HISS run on PtV2Te6 (space group C2/m), free-standing 2D crystal, 1-layer-thick film finished: computed band-gap energy = 0.00 eV
rVV10 run on ThOPo (space group P4/nmm) finished: computed band-gap energy = 0.52 eV
LDA run on Sc3IrRhCu (space group C2/m) finished: computed band-gap energy = 0.00 eV
HSE run on CdHgS2 (space group P-4m2), (100) surface, 10.4 Å film finished: computed band-gap energy = 1.80 eV